Simulation summary

vdW-DF2 run on MoPd7 (space group Fmmm, orthorhombic), Zn-on-Pd substitution (next to 2 Mo and 10 Pd), 1/28 substitution (remark: doubtful: it includes the strain energy of another functional's geometry) finished: substitutional energy = -0.49 eV
PBEsol run on LaTi2B2 (space group Fmmm) finished: unit-cell edge length a = 5.458 Å, length of lattice vector b = 5.457 Å, cell parameter along the c axis = 10.86 Å, mass per unit volume = 5.260 g/cm^3, average nearest-neighbor distance = 2.456 Å, average distance d_avg from Ti to the 4 nearest atoms = 2.295 Å
r2SCAN run on Fe3ZnC (space group Pm-3m, cubic), Ga-on-Zn substitution, 1/8 substitution finished: DOS within ~0.4 eV of EF = 0.792 states/eV per atom, spin polarization near the Fermi level = -58.49 %, net μ_spin per cell = 55.99 Bohr magnetons, largest single-site spin moment (m_max) = 2.421 Bohr magnetons
HSE06 run on In2Ga2AlAs5 (100) (space group I-4m2, tetragonal), 8.2 Å thick finished: calculated minimum direct band gap = 1.693 eV
HSE06 run on Co8Pt (space group I4/mmm), neutral O interstitial, 27-atom cell (remark: doubtful: the cells may be in different spin or electronic states, so their differences needn't come from the stated change) finished: DOS within ~0.4 eV of EF = 0.268 states/eV per atom, spin polarization near the Fermi level = -28.81 %, net μ_spin per cell = 48.22 Bohr magnetons, largest single-site spin moment (m_max) = 2.195 Bohr magnetons
r2SCAN run on Hf2Pt9In (space group P4/mmm) finished: unit-cell edge length a = 4.009 Å, cell parameter along the c axis = 12.02 Å, mass per unit volume = 19.15 g/cm^3, average nearest-neighbor distance = 2.799 Å, average distance d_avg from Hf to the 12 nearest atoms = 2.821 Å
HSE06 run on ZrWS3Se (space group Pm, monoclinic) finished: calculated electronic band gap = 0.00 eV
r2SCAN+rVV10 run on LiPoO2Br (010) (space group P2_1/m, monoclinic), 8.2 Å thick finished: valence band maximum below the vacuum level = 6.62 eV
HSE06 run on LaGa3Al (100) (space group I4mm, tetragonal), 9.0 Å thick finished: calculated electronic band gap = 0.00 eV
HSE06 run on Au6In (space group P4/mmm, tetragonal), Pb-on-In substitution, 1/4 substitution finished: substitutional energy = 0.96 eV
PET-OMat-S (machine-learned potential) run on perovskite YRuO3 (100), 5.8 Å thick finished: surface energy = 1.39 J m-2
rigid-ion Morse (force field) run on Ca2ZnO3 (110) (space group Cmc2_1, orthorhombic), 11.2 Å thick (remark: doubtful: the cells may differ in a second way, such as a distortion that only some of them made, so their differences needn't come from the stated change) finished: surface energy = 1.05 J m-2
rev-vdW-DF2 run on Hf3Si2 (101) (space group P4/mbm, tetragonal), 6.4 Å thick (remark: doubtful: it includes the strain energy of another functional's geometry) finished: surface energy = 2.65 J m-2
r2SCAN run on MgHgZn2Te4 (space group P3m1), (11-20) surface, 8.8 Å film finished: E_vac − E_CBM = 3.57 eV
r2SCAN run on BaZrSiO5 (space group C2/c, monoclinic), Lu-on-Ba substitution, 1/4 substitution finished: net μ_spin per cell = 1 Bohr magnetons, largest single-site spin moment (m_max) = 0.187 Bohr magnetons
optPBE-vdW run on NaGdSe2 (space group R-3m, rhombohedral) finished: largest single-site spin moment (m_max) = 6.752 Bohr magnetons